Compound; System; Method; Shortest C(adsorbate)-Ru(surface) bond length [Å]
CH2 adsorbed on Ru(0001), with a quarter layer of O in hcp hollows (2×2); coverage 0.99 per nm², intact; RPBE; 2.05